First-principles data

Formula  System  Theory  Remark  Enthalpy of reaction at 298 K [eV]
WBr5(g) + 5/2 HCHO(g) → W(s) + 5/2 CO(g) + 5 HBr(g)  -  ωB97M-V with measured sublimation enthalpies  this method missed its lab check  -0.14
the reaction Ir(C2H4)2(acac)(g) + 7 NH3(g) → Ir(s) + 7 HCN(g) + 2 CO(g) + 29/2 H2(g)  acac: acetylacetonate  ωB97M(2) with measured sublimation enthalpies  the same calculation in ωB97M-V missed its lab check  14.10
reaction MoOF4(g) + 3/16 chd(g) → Mo(s) + 1/8 CF4(g) + CF2O(g) + 3/2 HF(g)  chd: 1,3-cyclohexadiene  ωB97M-V with measured sublimation enthalpies  this method missed its lab check  1.29
reaction Pt(MeCp)(CH3)3(g) + 41/2 O3(g) → Pt(s) + 9 CO2(g) + 11/2 H2(g) + 41/2 O2(g) + 5/2 H2O(g)  -  CCSD(T) with measured sublimation enthalpies  -  -76.64